Simulation summary

compound & space group & system & method & result \\
\hline
Co3Al4 & I4/mmm & - & PBEsol+SOC & electronic density of states near the Fermi level (within about 0.2 eV) 0.673 states/eV per atom; largest local spin magnetic moment μ_spin 0.950 μ_B; largest absolute orbital contribution to an atom's magnetic moment 0.043 μ_B \\
ZrTaGa4 & P6/mmm & in the unit cell of ZrScGa4 & r2SCAN+SOC & electronic density of states near the Fermi level (within about 0.2 eV) 0.643 states/eV per atom \\